Computed values

r²SCAN, against HSE06's band edges gives the P interstitial (P_i) in α-strontium metasilicate a defect's donor level, below the conduction-band bottom of 2.92 eV, a defect's acceptor level, above the valence-band top of 4.44 eV and a defect's deepest level, from the nearer band edge of 3.01 eV.

r²SCAN, against HSE06's band edges predicts that the F interstitial (F_i) in BaSr2O3 in P-3m1 has a defect's donor level, below the conduction-band bottom of 2.35 eV, a defect's acceptor level, above the valence-band top of 1.81 eV and a defect's deepest level, from the nearer band edge of 1.81 eV.

r²SCAN, against HSE06's band edges gives interstitial Fe in BaSn3O4 in P-62c a defect's donor level, below the conduction-band bottom of 1.08 eV, a defect's acceptor level, above the valence-band top of 2.23 eV and a defect's deepest level, from the nearer band edge of 1.08 eV.

r²SCAN, against HSE06's band edges predicts that Co replacing Si (Co_Si) in pyrochlore scandium disilicate has a defect's donor level, below the conduction-band bottom of 4.69 eV, a defect's acceptor level, above the valence-band top of 1.96 eV, a defect's deepest level, from the nearer band edge of 1.96 eV, a peak of the defect's emission of 2.96 eV and a defect's classical barrier to capture of 2.91 eV.

r²SCAN, against HSE06's band edges predicts that the Na interstitial (Na_i) in zircon-type ZrSiO4 has a defect's donor level, below the conduction-band bottom of 0.84 eV and a defect's deepest level, from the nearer band edge of 0.84 eV.

r²SCAN, against HSE06's band edges predicts that the Si interstitial (Si_i) in antifluorite dimagnesium carbide has a defect's donor level, below the conduction-band bottom of 0.13 eV and a defect's acceptor level, above the valence-band top of 1.35 eV.

a hydrogen-like model (on r²SCAN's band mass) gives the Mg interstitial (Mg_i) in HgCdSeS in R3m (remark: a hydrogen-like estimate) a defect's donor level, below the conduction-band bottom of 0.00 eV and a defect's deepest level, from the nearer band edge of 0.02 eV.

r²SCAN, against HSE06's band edges gives the Se interstitial (Se_i) in InGa3O6 in P-1 a defect's donor level, below the conduction-band bottom of 1.63 eV and a defect's deepest level, from the nearer band edge of 1.81 eV.

r²SCAN+rVV10, against HSE06's band edges predicts that In replacing Cd (In_Cd) in CdBe4Te5 in I-4m2 has a defect's donor level, below the conduction-band bottom of 0.86 eV, a defect's acceptor level, above the valence-band top of 1.71 eV and a defect's deepest level, from the nearer band edge of 0.86 eV.

r²SCAN+rVV10, against HSE06's band edges gives interstitial Co in Ag2HgSiTeS3 in Cm a defect's donor level, below the conduction-band bottom of 0.40 eV and a defect's deepest level, from the nearer band edge of 0.40 eV.

r²SCAN, against HSE06's band edges gives Cl replacing N (Cl_N) in molybdenum dinitride in P-6m2 a defect's donor level, below the conduction-band bottom of 0.49 eV and a defect's deepest level, from the nearer band edge of 0.57 eV.

r²SCAN+rVV10, against HSE06's band edges predicts that the Li interstitial (Li_i) in As2Se2S in C2/m has a defect's donor level, below the conduction-band bottom of 0.14 eV, a defect's acceptor level, above the valence-band top of 0.97 eV and a defect's deepest level, from the nearer band edge of 0.14 eV.

r²SCAN, against HSE06's band edges predicts that Cr replacing Tl (Cr_Tl) in CsTlF4 in Pbcm has a defect's donor level, below the conduction-band bottom of 1.95 eV, a defect's deepest level, from the nearer band edge of 1.95 eV, a peak of the defect's emission of 1.27 eV and a defect's classical barrier to capture of 0.30 eV.

r²SCAN, against HSE06's band edges gives N replacing O (N_O) in sodium indium tungstate in P2/c a defect's donor level, below the conduction-band bottom of 3.12 eV, a defect's deepest level, from the nearer band edge of 2.01 eV and a dopant acceptor level above the valence-band top of 2.01 eV.

r²SCAN, against HSE06's band edges gives Ir replacing Si (Ir_Si) in 8H-silicon carbide a defect's donor level, below the conduction-band bottom of 0.99 eV and a defect's deepest level, from the nearer band edge of 0.99 eV.

a hydrogen-like model (on r²SCAN's band mass) predicts that the Cu interstitial (Cu_i) in platinum monosulfide in P42/m (remark: a hydrogen-like estimate) has a defect's donor level, below the conduction-band bottom of 0.04 eV and a defect's deepest level, from the nearer band edge of 0.04 eV.

r²SCAN+rVV10, against HSE06's band edges gives C replacing S (C_S) in HgCd2S3 in Cc a defect's donor level, below the conduction-band bottom of 0.70 eV, a defect's acceptor level, above the valence-band top of 0.82 eV, a defect's deepest level, from the nearer band edge of 0.70 eV, a peak of the defect's emission of 0.00 eV and a defect's classical barrier to capture of 0.07 eV.

r²SCAN, against HSE06's band edges predicts that Sn replacing vanadium (Sn_V) in Bi24V2O41 in P222 has a defect's donor level, below the conduction-band bottom of 2.13 eV, a defect's acceptor level, above the valence-band top of 0.67 eV, a defect's deepest level, from the nearer band edge of 0.67 eV, a peak of the defect's emission of 1.39 eV and a defect's classical barrier to capture of 0.58 eV.

r²SCAN, against HSE06's band edges predicts that Sb replacing Mo (Sb_Mo) in AgMoO2(PO4) in P21/c has a defect's donor level, below the conduction-band bottom of 2.58 eV, a defect's acceptor level, above the valence-band top of 1.60 eV, a defect's deepest level, from the nearer band edge of 1.60 eV, a peak of the defect's emission of 1.28 eV and a defect's classical barrier to capture of 0.87 eV.

r²SCAN, against HSE06's band edges predicts that Cr on In's site in InAlP2 in P-4m2 has a defect's donor level, below the conduction-band bottom of 1.76 eV, a defect's acceptor level, above the valence-band top of 1.27 eV, a defect's deepest level, from the nearer band edge of 1.00 eV, a peak of the defect's emission of 1.12 eV and a defect's classical barrier to capture of 2.17 eV.

a hydrogen-like model (on r²SCAN's band mass) gives interstitial Cu in Ir3Si5 in P21/c (remark: a hydrogen-like estimate) a defect's donor level, below the conduction-band bottom of 0.03 eV and a defect's deepest level, from the nearer band edge of 0.03 eV.

a hydrogen-like model (on r²SCAN's band mass) predicts that the Sc interstitial (Sc_i) in BaAl4O7 in Pnma (remark: a hydrogen-like estimate) has a defect's donor level, below the conduction-band bottom of 0.04 eV.

r²SCAN, against HSE06's band edges predicts that Be replacing Al (Be_Al) in ZnAlPS in R3m has a defect's donor level, below the conduction-band bottom of 2.82 eV, a defect's deepest level, from the nearer band edge of 0.19 eV and a defect's acceptor level, above the valence-band top of 0.19 eV.

r²SCAN, against HSE06's band edges gives the Cl interstitial (Cl_i) in Sn3GeO5 in P21 a defect's donor level, below the conduction-band bottom of 1.32 eV, a defect's deepest level, from the nearer band edge of 1.00 eV and a defect's acceptor level, above the valence-band top of 1.00 eV.